First-principles data

We ran HSE06 on S replacing O next to S replacing O (SO–SO) in β-gallium sesquioxide and found that its (2+/0) defect level above the top of the valence band is 2.11 eV and its (2+/0) defect level below the bottom of the conduction band is 2.07 eV. When a Br vacancy (VBr) in Nb3SBr7 (P3m1) (Wyckoff position 3d (0.5, 0.5, 0.23)) is calculated with HSE06, the (+/0) defect level above the top of the valence band is 1.20 eV and the (+/0) defect level below the bottom of the conduction band is 0.40 eV.